At the r2SCAN meta-GGA level, Mg2Sc6B8F [P3m1] (remark: the magnetic order is undecided) shows a net moment of 0.03 μB per atom.

At the r2SCAN meta-GGA level, Mg5Sc [P3m1] (remark: the magnetic order is undecided) shows a net moment of 0.04 μB per atom.

According to HSE06 hybrid DFT, ZnSiN2 [P3m1] has a net moment of 0.00 μB per atom.

At the r2SCAN meta-GGA level, Zr4N5Te [P-3m1] shows a net moment of 0.00 μB per atom.

At the r2SCAN meta-GGA level, InAgBa2O4 [P4/mmm] shows a net moment of 0.00 μB per atom.

At the r²SCAN+rVV10 level, GaIn3Pt4Nb4 [P-43m] shows a net moment of 0.00 μB per atom.

According to r²SCAN+rVV10, rock-salt ThN [Fm-3m] has a net moment of 0.00 μB per atom.

At the r²SCAN+rVV10 level, SnMgN2 [P-4m2] shows a net moment of 0.00 μB per atom.